SiO2 (amorphous, 4.1 surface F per nm²), tricarbonyl(trimethylenemethane)ruthenium adsorbed, slab cell with a surface area of 1.45 nm²
functional: transition-state theory on rev-vdW-DF2//r²SCAN+rVV10
remark: not checked against measurements; one patch of a glass that a learned potential made; the slab has a lower form
molecular desorption activation energy from the local Arrhenius slope at 250 °C: 0.46 eV
log10 of the molecular desorption rate constant in s⁻¹ at 150 °C: 11.7
log10 of the molecular desorption rate constant in s⁻¹ at 250 °C: 12.8